Relaxed structures from a DFT study of one N2 molecule in amorphous MgAl2O4

They can include metastable forms, forms that only their symmetry keeps from distorting, and reference structures, such as a clean host or a free molecule. Many lattices were held, and may come from another functional. Learned potentials proposed many of the starting structures, and made any amorphous part.

A cell of the film with one added N2 (30 Al, 15 Mg, 2 N and 60 O atoms), relaxed in r2SCAN+rVV10:
107
Lattice="10.4518 0.0204 -0.0402 0.0217 10.2673 0.183 -0.0397 0.1806 10.4863" pbc="T T T"
O 2.373 0.306 0.177
O 7.085 3.316 0.282
O 1.29 7.858 0.383
Al 6.51 5.025 0.495
O 3.914 7.961 0.528
Mg 4.97 9.583 0.465
Mg 9.906 6.538 0.598
O 8.555 8.13 0.636
Al 0.9 9.556 0.702
Al 8.313 9.966 0.694
O 6.487 6.747 0.972
N 1.207 2.22 1.066
N 0.099 2.316 1.089
Al 8.691 2.978 1.09
O 9.388 4.656 1.203
Mg 5.528 2.539 1.258
O 3.626 2.966 1.407
O 8.372 1.186 1.54
Al 2.566 4.356 1.504
Al 3.037 1.282 1.592
Al 2.605 7.571 1.633
O 4.643 0.638 1.726
O 6.643 9.444 1.669
O 3.242 5.931 2.005
O 5.926 4.56 2.199
Al 6.972 7.799 2.284
O 0.212 9.364 2.322
O 0.226 6.43 2.467
Al 4.862 5.844 2.775
Al 5.959 0.295 2.872
Al 10.161 4.754 2.878
O 9.299 3.016 3.025
O 1.53 4.075 2.981
O 2.603 8.626 3.031
O 2.133 1.135 3.084
O 6.338 2.111 3.074
Al 10.047 7.9 3.122
O 5.479 7.396 3.316
Al 8.515 1.348 3.42
O 8.333 7.628 3.382
Al 1.28 9.816 3.854
Al 5.808 3.593 3.953
O 4.297 4.682 4.033
O 7.447 10.176 4.043
O 10.138 0.691 4.137
Mg 0.765 2.356 4.126
Mg 4.108 8.528 4.291
Al 2.612 4.47 4.413
O 4.95 10.256 4.509
O 0.411 8.324 4.646
Mg 3.478 1.301 4.723
O 10.112 4.831 4.684
O 6.965 4.575 4.825
Mg 7.728 8.487 5.013
O 8.115 1.895 5.219
O 2.412 2.967 5.321
Mg 6.385 0.987 5.364
O 5.089 2.513 5.394
Mg 8.662 3.752 5.444
O 2.15 5.799 5.443
O 2.158 10.188 5.43
Al 9.514 0.997 5.865
O 0.107 2.394 6.1
Al 0.531 5.469 6.081
Al 6.659 5.601 6.208
O 6.679 7.335 6.176
O 3.877 8.133 6.236
Al 10.424 8.359 6.276
O 9.007 9.412 6.287
O 9.903 6.744 6.635
Mg 3.556 6.301 6.697
Al 2.667 9.303 6.817
O 5.078 5.045 6.883
Al 1.601 2.861 6.986
Al 4.932 3.285 6.973
O 8.083 4.968 7.177
Mg 5.524 8.523 7.254
O 6.505 10.25 7.292
O 1.034 4.481 7.485
O 1.223 8.578 7.51
O 9.165 0.915 7.641
O 6.291 2.675 7.928
O 3.416 2.964 7.917
O 3.5 10.298 7.924
Al 8.153 9.757 7.967
Al 8.823 6.401 8.09
O 1.331 1.81 8.504
O 8.269 8.08 8.459
Al 6.11 1.053 8.559
O 3.169 6.566 8.618
Mg 7.616 3.851 8.814
Al 3.048 1.213 8.94
Al 10.09 1.539 8.938
Mg 1.396 7.32 9.019
Mg 3.332 4.598 9.151
O 10.208 6.289 9.206
O 5.704 8.063 9.162
Mg 0.291 4.43 9.35
O 7.379 0.178 9.442
O 9.353 3.051 9.492
O 7.601 5.84 9.545
O 4.742 1.162 9.64
Al 4.445 7.005 9.81
Al 7.289 7.603 9.924
O 9.958 0.252 10.14
O 4.893 5.298 10.12
O 1.853 4.673 10.417

A cell of the film with one added N2 (30 Al, 15 Mg, 2 N and 60 O atoms), relaxed in r2SCAN+rVV10:
107
Lattice="10.4518 0.0204 -0.0402 0.0217 10.2673 0.183 -0.0397 0.1806 10.4863" pbc="T T T"
O 2.249 0.423 0.172
O 7.245 3.272 0.265
O 1.33 7.863 0.41
Mg 5.012 9.584 0.396
O 3.963 7.956 0.494
Mg 9.887 6.593 0.579
Al 8.316 9.933 0.701
O 8.48 8.097 0.752
Al 0.911 9.542 0.777
Al 7.253 4.995 0.931
Al 8.855 2.808 1.1
O 6.446 6.651 1.099
Mg 5.538 2.659 1.182
O 3.569 2.926 1.357
Al 2.56 4.34 1.455
O 9.007 4.761 1.465
O 8.511 1.079 1.59
Al 3.026 1.255 1.558
Al 2.672 7.565 1.618
O 6.638 9.456 1.637
O 4.603 0.582 1.686
O 3.322 5.905 1.855
O 6.059 4.496 2.221
Al 7.011 7.837 2.311
O 0.255 6.402 2.414
O 0.227 9.288 2.38
Al 4.983 5.871 2.574
Al 5.927 0.307 2.829
O 1.527 4.085 2.925
Al 10.211 4.765 2.874
O 2.083 1.101 3.006
O 6.275 2.104 3.019
O 9.466 2.913 2.981
O 2.639 8.574 3.059
Al 10.076 7.831 3.173
O 5.501 7.394 3.293
Al 8.645 1.138 3.407
O 8.356 7.597 3.437
Al 5.757 3.598 3.908
O 4.296 4.706 3.868
Al 1.31 9.753 3.88
Mg 0.819 2.272 4.034
O 7.427 10.128 3.989
O 10.184 0.564 4.173
Al 2.644 4.49 4.347
Mg 4.187 8.469 4.322
O 4.952 10.248 4.492
Mg 3.492 1.29 4.641
O 10.035 4.871 4.646
O 0.433 8.243 4.708
O 6.888 4.621 4.834
Mg 8.563 3.658 4.866
Mg 7.702 8.516 5.031
O 8.178 1.798 5.135
O 2.489 2.982 5.238
Mg 6.402 0.974 5.32
O 5.109 2.503 5.324
O 2.083 5.791 5.36
O 2.157 10.246 5.443
Al 9.585 0.982 5.91
O 0.232 2.327 5.979
O 6.387 7.547 6.008
Al 0.5 5.425 6.058
Al 6.431 5.804 6.089
O 3.764 8.152 6.228
Al 10.366 8.296 6.319
O 8.994 9.42 6.348
O 4.878 5.07 6.724
Mg 3.401 6.35 6.683
O 9.846 6.664 6.685
Al 2.596 9.319 6.827
Al 1.666 2.816 6.909
Al 4.857 3.31 6.852
N 8.68 3.613 7.028
Mg 5.373 8.693 7.299
O 6.525 10.369 7.336
O 1.131 4.453 7.443
O 7.495 5.534 7.427
O 1.168 8.566 7.53
O 9.258 0.968 7.733
O 3.4 2.904 7.833
O 6.182 2.836 7.926
N 9.243 3.676 7.984
Al 8.168 9.832 8.037
O 3.524 10.171 7.995
Al 8.79 6.474 8.201
O 1.367 1.737 8.406
Al 6.156 1.215 8.584
O 3.157 6.588 8.62
O 8.287 8.155 8.57
Al 3.062 1.206 8.902
Mg 6.614 4.51 8.911
Mg 3.299 4.596 9.047
Al 10.249 1.432 9.129
Mg 1.411 7.328 9.058
O 10.254 6.233 9.229
O 5.722 8.05 9.182
Mg 0.349 4.336 9.364
O 7.38 0.273 9.482
O 4.741 1.212 9.621
O 7.804 5.929 9.818
Al 4.479 6.931 9.797
O 5.005 5.209 9.865
Al 7.248 7.618 10.004
O 9.983 2.783 10.256
O 9.958 10.29 10.31
O 1.888 4.686 10.373

A cell of the film with one added N2 (30 Al, 15 Mg, 2 N and 60 O atoms), relaxed in r2SCAN+rVV10:
107
Lattice="10.4518 0.0204 -0.0402 0.0217 10.2673 0.183 -0.0397 0.1806 10.4863" pbc="T T T"
O 2.33 0.327 0.152
O 1.264 7.836 0.318
Mg 4.901 9.491 0.426
O 7.024 3.333 0.488
O 3.877 7.845 0.488
Al 6.547 5.076 0.606
Mg 10.011 6.426 0.566
Al 8.36 9.928 0.63
O 8.571 8.089 0.671
Al 0.92 9.529 0.696
O 3.279 2.906 0.767
O 6.484 6.798 0.972
Al 8.791 2.95 1.072
O 9.267 4.69 1.349
Mg 5.137 2.991 1.435
O 8.448 1.119 1.492
Al 3.029 1.291 1.495
Al 2.501 4.36 1.492
O 6.647 9.443 1.526
O 4.758 0.862 1.623
Al 2.539 7.447 1.582
O 3.268 5.882 2.13
Al 7.118 7.842 2.205
O 5.829 4.777 2.321
O 0.198 9.328 2.307
O 0.369 6.391 2.435
Al 6.002 0.132 2.732
O 9.697 2.735 2.783
O 2.068 1.145 2.913
Al 10.256 4.689 2.864
Al 4.875 6.142 2.906
O 2.655 8.626 2.879
N 7.273 3.142 2.991
O 1.564 4.049 2.974
N 6.624 2.218 3.067
Al 10.132 7.828 3.104
Al 8.904 1.094 3.299
O 4.112 3.166 3.318
O 5.58 7.712 3.3
O 8.417 7.593 3.362
Al 1.374 9.771 3.75
O 7.548 10.164 3.891
Mg 0.878 2.35 4.095
O 5.052 0.158 4.214
O 10.337 0.551 4.212
Al 5.415 3.915 4.319
Al 2.8 4.46 4.314
Mg 4.01 8.763 4.364
Mg 3.587 1.516 4.515
O 4.402 5.401 4.498
O 10.041 4.684 4.646
O 0.505 8.265 4.609
O 6.956 4.519 4.93
Mg 7.757 8.442 4.966
O 8.277 1.812 5.11
O 2.495 10.026 5.133
Mg 6.484 0.995 5.361
O 2.503 3.021 5.359
O 2.102 5.763 5.352
O 5.226 2.565 5.598
Mg 8.649 3.68 5.569
Al 9.632 0.933 5.89
Al 0.546 5.354 6.008
O 0.259 2.264 6.11
O 6.809 7.265 6.181
Al 6.717 5.549 6.318
Al 0.025 8.233 6.264
O 9.078 9.371 6.284
O 3.97 8.257 6.381
Mg 3.614 6.275 6.551
O 9.904 6.656 6.57
Al 2.646 9.428 6.753
Al 1.72 2.763 7.012
O 5.188 5.028 7.062
Al 4.993 3.283 7.201
O 6.577 10.193 7.238
O 8.128 4.859 7.262
Mg 5.685 8.396 7.263
O 2.689 0.666 7.4
O 1.04 4.415 7.42
O 1.291 8.507 7.429
O 9.229 0.928 7.672
Al 8.246 9.722 7.955
O 6.329 2.605 8.137
O 3.464 3.024 8.084
Al 8.874 6.342 8.069
Al 6.134 0.925 8.542
O 8.315 8.032 8.457
O 3.236 6.475 8.556
O 1.233 2.209 8.815
Al 2.924 1.351 8.986
Al 10.08 1.567 9.048
Mg 7.59 3.85 8.99
Mg 1.443 7.179 8.976
O 10.217 6.17 9.166
O 5.735 8.002 9.159
O 4.598 0.712 9.3
Mg 0.404 4.278 9.291
Mg 3.289 4.568 9.318
O 7.6 5.808 9.592
O 7.455 10.372 9.575
O 9.332 3.014 9.778
Al 4.469 6.925 9.768
Al 7.323 7.57 9.921
O 4.906 5.241 10.229
O 9.996 10.458 10.304
O 1.735 5.035 10.494

A cell of the film with one added N2 (30 Al, 15 Mg, 2 N and 60 O atoms), relaxed in r2SCAN+rVV10:
107
Lattice="10.4518 0.0204 -0.0402 0.0217 10.2673 0.183 -0.0397 0.1806 10.4863" pbc="T T T"
O 2.231 0.395 0.201
O 7.179 3.336 0.385
O 1.249 7.843 0.408
Al 6.422 5.001 0.471
O 3.865 7.977 0.486
Mg 4.997 9.545 0.456
Mg 9.933 6.492 0.607
O 8.465 8.049 0.703
Al 0.859 9.547 0.747
Al 8.292 9.91 0.686
O 6.328 6.747 0.944
Al 8.908 2.858 0.987
O 9.913 4.406 0.996
Mg 5.476 2.562 1.28
O 3.516 2.865 1.324
O 8.462 1.127 1.502
Al 2.583 4.327 1.454
Al 2.994 1.212 1.6
Al 2.591 7.568 1.615
O 4.597 0.57 1.731
O 6.641 9.456 1.668
O 3.209 5.934 1.993
O 5.677 4.502 2.114
Al 7 7.795 2.23
N 8.17 5.605 2.32
O 0.175 9.317 2.354
O 0.169 6.376 2.504
O 9.558 2.846 2.833
Al 10.348 4.62 2.806
Al 4.8 5.859 2.784
Al 5.935 0.297 2.87
N 7.91 4.714 2.95
O 1.636 4.039 2.979
O 2.593 8.618 3.018
O 2.057 1.114 3.054
O 6.208 2.123 3.092
Al 10.031 7.865 3.171
O 5.503 7.38 3.317
Al 8.627 1.264 3.369
O 8.308 7.736 3.435
Al 1.265 9.783 3.871
Al 5.705 3.555 4.042
O 7.439 10.209 4.024
Mg 0.762 2.298 4.112
O 4.282 4.729 4.109
O 10.148 0.605 4.182
Mg 4.101 8.515 4.272
Al 2.605 4.432 4.452
O 4.953 10.228 4.522
Mg 3.463 1.266 4.724
O 10.126 4.688 4.659
O 0.439 8.271 4.672
O 6.829 4.494 5.021
Mg 7.593 8.5 5.041
O 8.145 1.908 5.14
Mg 6.402 1 5.333
O 2.394 2.922 5.333
O 5.04 2.466 5.446
O 2.154 10.186 5.435
Mg 8.619 3.744 5.543
O 2.102 5.745 5.476
Al 9.49 0.963 5.87
O 0.086 2.345 6.106
Al 0.497 5.368 6.1
O 6.584 7.316 6.239
O 3.813 8.117 6.19
Al 10.364 8.29 6.272
O 8.954 9.363 6.288
Al 6.571 5.585 6.354
O 9.857 6.662 6.613
Mg 3.519 6.301 6.674
Al 2.606 9.266 6.819
Al 1.567 2.799 6.998
Al 4.911 3.235 7.027
O 4.984 5.002 6.998
O 8.042 4.936 7.267
Mg 5.399 8.569 7.274
O 6.485 10.24 7.273
O 0.984 4.403 7.538
O 1.153 8.551 7.507
O 9.108 0.894 7.643
O 3.391 2.874 7.93
O 6.294 2.65 7.975
Al 8.121 9.707 7.964
O 3.491 10.165 7.98
Al 8.844 6.362 8.124
O 1.317 1.67 8.437
O 8.271 8.035 8.485
Al 6.092 1.011 8.563
O 3.16 6.607 8.583
Al 3.025 1.159 8.939
Al 10.114 1.412 8.944
Mg 7.646 3.78 8.898
Mg 3.319 4.608 9.032
Mg 1.39 7.31 9.032
O 5.69 8.049 9.149
O 10.224 6.26 9.212
O 4.72 1.108 9.638
O 9.406 2.875 9.633
Mg 0.278 4.386 9.573
O 7.634 5.806 9.639
O 7.364 10.377 9.624
Al 4.425 6.994 9.8
Al 7.25 7.563 9.922
O 4.88 5.263 10.021
O 9.931 10.376 10.289
O 1.955 4.716 10.357

A cell of the film with one added N2 (30 Al, 15 Mg, 2 N and 60 O atoms), relaxed in r2SCAN+rVV10:
107
Lattice="10.5598 -0.0863 -0.0807 -0.0863 10.4013 -0.0627 -0.0807 -0.0627 10.5396" pbc="T T T"
O 8.994 1.091 -0.033
O 5.883 5.729 0.018
Al 0.285 9.253 -0.002
O 10.474 3.296 0.429
O 1.905 8.725 0.525
Mg 2.77 0.137 0.717
Al 8.957 4.104 0.887
O 0.65 6.118 0.909
O 7.478 3.169 0.994
O 2.677 2.292 1.147
Al 1.944 7.221 1.344
O 5.676 8.721 1.373
N 7.87 7.108 1.507
O 10.09 9.561 1.48
Al 9.508 0.768 1.609
Mg 5.447 6.767 1.631
Al 1.084 2.918 1.695
O 3.456 6.409 1.77
N 8.911 7.248 1.871
O 5.546 1.422 2.31
Al 7.027 2.301 2.431
Al 5.32 10.08 2.411
O 9.366 4.672 2.498
O 3.498 10.225 2.48
O 0.245 1.698 2.583
O 1.666 4.314 2.606
Al 0.319 5.624 2.65
O 8.137 0.907 2.728
Mg 3.828 2.113 2.897
Al 3.269 5.049 2.855
O 4.626 3.993 2.969
O 1.099 7.342 3.001
Mg 10.361 8.845 3.281
O 6.082 6.38 3.467
O 7.176 3.409 3.81
O 6.156 9.685 3.891
Al 5.953 4.654 3.96
O 8.483 8.542 4.021
Al 2.977 9.629 4.072
Al 7.896 10.283 4.163
Mg 8.975 4.27 4.407
O 1.274 9.886 4.366
Mg 0.566 1.387 4.534
O 0.441 5.494 4.541
Al 7.169 7.441 4.486
O 2.542 2.459 4.558
O 2.962 5.449 4.554
Al 1.852 6.877 4.566
O 3.293 7.992 4.564
O 9.533 0.338 5.05
Al 1.601 4.071 5.105
O 4.117 0.25 5.162
O 8.134 6.063 5.201
O -0.005 3.154 5.367
Mg 4.562 6.782 5.513
O 5.676 4.96 5.692
Al 5.611 9.802 5.729
O 6.083 8.027 5.791
O 7.208 0.483 5.878
Al 3.302 1.626 5.995
O 1.091 7.424 6.034
Mg 9.713 6.881 6.163
Mg 0.944 9.436 6.329
O 8.139 3.715 6.413
Mg 6.693 2.328 6.592
Al 8.886 0.028 6.736
O 2.302 4.046 6.739
Al 7.285 5.305 6.696
O 1.929 0.857 6.841
O 9.612 8.776 6.823
Al 9.715 3.018 6.861
O 4.633 2.348 6.96
Mg 4.277 4.384 7.059
O 3.716 6.429 7.296
O 5.013 10.101 7.444
Al 2.092 7.11 7.476
O 9.608 1.425 7.574
O 8.353 6.48 7.744
O 2.233 8.832 7.821
O 10.392 3.836 8.226
O 6.236 5.029 8.19
O 7.957 9.875 8.179
Al 1.582 4.318 8.342
O 1.131 6.077 8.422
Al 8.594 8.237 8.361
Al 3.818 9.224 8.38
O 6.839 2.023 8.531
Al 1.939 0.827 8.585
Al 5.149 1.211 8.756
O 1.848 2.531 9.053
O 3.491 0.347 9.343
Mg 4.349 6.115 9.262
Al 7.647 0.708 9.385
Mg 10.305 2.061 9.396
Al 7.177 6.062 9.397
O 3.041 4.655 9.476
O 7.207 7.823 9.545
O 9.901 7.97 9.509
O 4.461 8.072 9.483
Mg 10.217 5.982 9.582
O 0.842 0.304 9.85
O 4.746 2.564 9.855
Mg 6.325 3.645 9.924
O 6.099 0.098 10.006
O 8.489 5.143 10.132
Al 3.152 3.045 10.155
Al 5.903 8.778 10.2

A cell of the film with one added N2 (30 Al, 15 Mg, 2 N and 60 O atoms), relaxed in r2SCAN+rVV10:
107
Lattice="10.5598 -0.0863 -0.0807 -0.0863 10.4013 -0.0627 -0.0807 -0.0627 10.5396" pbc="T T T"
O 8.951 1.191 -0.001
O 5.853 5.744 0.002
O 10.324 3.4 0.384
O 1.799 8.539 0.407
Mg 3.445 9.482 0.399
Al 8.827 4.178 0.94
O 7.384 3.181 1.089
O 0.472 6.04 1.052
N 2.148 0.807 1.22
O 2.636 3.595 1.169
Al 1.807 7.111 1.355
O 6.1 8.579 1.374
O 10.106 9.6 1.411
Al 9.547 0.821 1.584
Mg 5.346 6.716 1.624
Al 0.942 3.248 1.686
O 3.345 6.311 1.658
N 2.896 1.224 1.933
O 3.842 9.508 2.389
Al 5.583 9.87 2.445
O 5.628 1.233 2.485
O 0.242 1.852 2.504
Al 7.045 2.255 2.522
O 9.147 4.808 2.548
Al 3.095 4.817 2.623
O 8.227 0.895 2.802
Al 0.097 5.748 2.829
O 4.599 3.995 3.039
O 1.306 4.341 3.02
O 1.085 7.39 3.031
Mg -0.083 9.002 3.269
Mg 4.18 2.125 3.407
O 6.042 6.41 3.403
O 7.059 3.373 3.904
O 6.39 9.437 3.928
Al 5.895 4.725 3.994
O 8.676 8.436 3.989
Al 3.1 9.533 3.995
O 1.416 9.981 4.214
Al 8.088 10.203 4.194
Mg 8.852 4.313 4.445
O 2.864 5.476 4.407
Al 7.125 7.514 4.362
Mg 0.636 1.479 4.464
O 2.589 2.467 4.618
Al 1.832 6.909 4.62
O 0.167 5.747 4.679
O 3.278 7.997 4.732
O 4.241 0.317 4.976
Al 1.593 4.146 4.985
O 9.705 0.286 5.104
O 7.969 6.06 5.117
O -0.007 3.225 5.326
Mg 4.532 6.809 5.62
O 5.544 5.017 5.727
Al 5.712 9.739 5.737
O 6.12 7.974 5.824
O 7.291 0.441 5.852
Mg 9.634 6.957 5.858
Al 3.32 1.551 6.006
O 1.08 7.516 6.099
Mg 0.871 9.549 6.221
O 8.109 3.763 6.406
Mg 6.753 2.29 6.636
O 2.328 4.251 6.624
Al 7.237 5.362 6.655
Al 8.917 0.053 6.794
O 1.938 0.88 6.834
Al 9.715 3.114 6.827
O 9.559 8.775 6.777
O 4.647 2.264 6.958
Mg 4.327 4.219 7.18
O 5.014 10.007 7.388
O 3.72 7.141 7.494
O 9.463 1.553 7.552
Al 1.912 7.309 7.623
O 8.38 6.433 7.654
O 2.063 9.037 7.951
O -0.085 3.992 8.247
Al 1.654 4.354 8.235
O 6.185 5.031 8.154
Al 3.847 8.957 8.191
O 8.011 9.877 8.236
Al 8.612 8.178 8.279
Al 1.966 0.637 8.606
O 6.757 2.004 8.574
O 1.313 6.095 8.662
Al 5.104 1.115 8.85
O 3.361 4.568 9.002
O 1.89 2.474 9.126
O 3.549 0.198 9.325
Al 7.144 6.013 9.343
Mg 4.342 6.223 9.265
O 7.15 7.756 9.344
Al 7.662 0.735 9.398
Mg 10.332 2.073 9.364
O 9.863 7.884 9.485
O 0.569 0.243 9.553
Mg 10.187 5.889 9.594
O 4.416 8.206 9.751
O 4.703 2.437 10.021
Mg 6.251 3.601 9.994
O 6.138 0.062 10.052
Al 3.19 3.201 10.1
O 8.412 5.128 10.116
Al 6.064 8.744 10.202
Al 0.164 9.196 10.431

A cell of the film with one added N2 (30 Al, 15 Mg, 2 N and 60 O atoms), relaxed in r2SCAN+rVV10:
107
Lattice="10.5598 -0.0863 -0.0807 -0.0863 10.4013 -0.0627 -0.0807 -0.0627 10.5396" pbc="T T T"
Al 0.337 9.221 0.021
O 5.974 6.492 0.088
O 10.499 3.305 0.421
O 1.939 8.694 0.621
Mg 2.751 0.142 0.737
O 7.594 3.078 0.873
Al 9.007 4.127 0.906
N 4.735 4.159 0.884
O 0.602 6.125 1.011
O 2.726 2.359 1.152
N 5.68 4.573 1.317
O 5.565 8.793 1.396
Al 9.503 0.689 1.535
Al 1.891 7.212 1.47
O 10.046 9.458 1.471
Al 1.105 2.903 1.685
Mg 5.265 6.954 1.847
O 3.363 6.33 1.922
O 5.503 1.532 2.197
Al 5.273 10.198 2.343
Al 7.044 2.305 2.358
O 0.252 1.624 2.489
O 9.266 4.735 2.518
O 3.456 10.329 2.5
O 8.096 0.877 2.608
O 1.544 4.277 2.751
Al 0.226 5.647 2.75
Mg 3.773 2.055 2.99
Al 3.174 4.977 3.03
O 0.996 7.351 3.098
O 4.454 3.888 3.413
Mg 10.266 8.925 3.374
O 5.965 6.329 3.569
O 7.134 3.401 3.768
O 8.34 8.458 3.801
O 6.055 9.804 3.835
Al 7.811 10.222 4.018
Al 5.899 4.602 4.124
Al 2.973 9.651 4.074
Mg 8.902 4.257 4.415
O 1.281 9.856 4.422
Mg 0.536 1.351 4.457
O 2.383 2.382 4.547
Al 7.16 7.359 4.487
O 3.308 7.996 4.506
O 0.272 5.516 4.644
Al 1.844 6.937 4.623
O 2.819 5.46 4.668
O 9.508 0.189 4.818
Al 1.467 4.039 5.08
O 4.085 0.273 5.159
O 10.433 3.014 5.207
O 8.098 6.015 5.229
Mg 4.585 6.82 5.516
O 6.088 8.086 5.733
Al 5.605 9.849 5.672
O 7.241 0.477 5.777
O 5.707 5.01 5.85
Al 3.262 1.663 5.978
Mg 9.788 6.743 6.074
O 1.149 7.374 6.132
Mg 1.02 9.401 6.394
Mg 6.635 2.261 6.518
O 8.094 3.666 6.474
Al 8.916 -0.041 6.559
O 9.658 8.705 6.639
O 4.65 2.473 6.706
O 2.185 3.944 6.699
Al 9.693 2.942 6.83
Al 7.313 5.287 6.798
O 2.001 0.823 6.922
Mg 4.122 4.37 7.013
O 3.729 6.42 7.253
O 9.704 1.308 7.438
O 5.014 10.151 7.403
Al 2.117 7.059 7.575
O 8.447 6.448 7.736
O 2.246 8.793 7.885
O 8.009 9.783 7.98
O 10.397 3.729 8.201
Al 1.6 4.225 8.338
Al 8.745 8.21 8.25
Al 3.848 9.221 8.335
O 6.925 1.813 8.436
O 6.354 5.059 8.422
O 1.215 5.97 8.536
Al 2.025 0.828 8.653
Al 5.272 0.987 8.87
O 1.92 2.532 9.126
Mg 4.531 6.128 9.129
O 3.287 4.571 9.209
Al 7.738 0.478 9.301
O 4.546 8.057 9.333
O 3.562 0.29 9.405
Mg 10.342 2.022 9.379
O 10.114 7.994 9.353
Al 7.304 6.194 9.52
Mg 6.63 3.373 9.601
Mg 10.28 6.021 9.649
O 7.505 7.939 9.572
O 4.888 2.468 9.725
O 0.944 0.299 9.939
O 6.221 -0.104 9.992
Al 3.329 3.061 10.142
O 8.55 5.201 10.203
Al 5.978 8.504 10.261
O 8.987 0.92 10.399

A cell of the film with one added N2 (30 Al, 15 Mg, 2 N and 60 O atoms), relaxed in r2SCAN+rVV10:
107
Lattice="10.2582 -0.2571 -0.1185 -0.2601 10.8753 0.1505 -0.1192 0.1544 10.2753" pbc="T T T"
O 5.199 2.918 0.176
O 7.574 4.209 0.159
O 8.301 1.288 0.342
Al 5.807 4.546 0.415
Al 7.205 -0.074 0.498
Mg 0.509 7.199 0.516
O 0.957 1.252 0.604
O 2.546 6.906 0.661
Mg 0.916 3.25 1.142
Al 3.814 10.579 1.125
O 3.261 1.241 1.228
Al 8.061 2.782 1.208
O 5.554 8.151 1.161
Mg 9.608 10.116 1.186
O 5.681 0.317 1.303
O 2.629 4.324 1.335
Al 5.16 2.014 1.655
O 3.112 9.164 1.743
O 0.216 8.704 1.76
O 7.762 9.78 1.791
O 5.473 5.352 1.888
O 9.526 3.21 2.003
O 9.996 5.93 1.993
Mg 3.803 7.352 2.172
O 6.743 2.616 2.33
Al 1.704 1.05 2.365
Al 6.688 8.617 2.447
O 7.704 7.194 2.727
Al 9.475 7.46 2.699
O 0.154 0.307 2.837
O 1.636 2.712 3.029
Al 3.087 3.748 2.952
Al 9.596 4.61 3.03
O 4.273 2.443 3.104
Al 6.678 5.732 3.078
Mg 1.764 9.011 3.222
O 2.63 0.017 3.542
O 7.896 4.583 3.582
O 2.72 7.309 3.869
Al 9.485 0.314 4.126
Al 7.249 2.849 4.114
O 6.15 9.061 4.093
Al 3.818 1.092 4.182
O 7.876 1.131 4.161
O 5.63 6.372 4.278
O -0.094 8.111 4.373
O 3.194 4.418 4.631
O 0.318 4.978 4.595
O 5.304 0.491 4.832
Mg 1.36 3.222 4.986
O 5.832 3.324 5.01
Mg 1.189 6.792 5.047
Al 6.715 10.57 4.999
Mg 3.868 6.258 5.129
O 8.434 9.826 5.056
Al 6.263 7.683 5.239
O 0.222 1.526 5.354
O 2.958 1.993 5.457
O 8.298 3.195 5.688
Al 4.264 3.289 5.8
Al 9.349 8.456 5.811
O 7.781 7.253 5.959
Mg 9.36 4.859 6.056
Mg 1.874 0.405 6.359
Al 9.425 2.053 6.391
O 4.925 7.628 6.36
Al 5.052 0.413 6.625
Mg 6.699 4.033 6.598
O 0.512 9.655 6.598
O -0.173 6.867 6.788
O 2.434 7.223 6.751
O 3.396 10.214 6.819
O 6.401 10.45 6.835
O 0.419 3.594 6.939
O 4.724 4.63 6.999
Al 3.61 8.527 7.119
O 4.728 2.038 7.203
O 8.775 0.978 7.564
O 8.015 5.084 7.646
O 8.69 8.772 7.629
Al 8.217 6.988 7.823
Mg 5.009 6.36 7.968
Al 1.116 7.041 7.956
Al 7.735 10.245 8.121
O 1.211 0.65 8.301
N 6.935 2.63 8.258
Al 0.095 9.865 8.36
Al 1.124 3.901 8.485
Mg 4.28 3.345 8.631
O 1.717 5.537 8.819
O 6.663 7.165 8.782
O 4.179 8.179 8.808
N 6.55 1.833 8.931
O 1.069 8.469 9.026
O 2.425 2.916 9.088
Mg 9.72 1.257 9.285
Al 8.719 4.819 9.277
O 9.39 6.428 9.272
O 9.969 3.497 9.462
O 6.497 9.994 9.459
O 9.156 10.178 9.524
O 4.461 5.343 9.566
Al 2.261 1.195 9.679
Al 5.755 8.383 9.674
O 3.161 10.701 9.734
Mg 2.718 8.787 10.032
Al 2.849 5.549 10.264
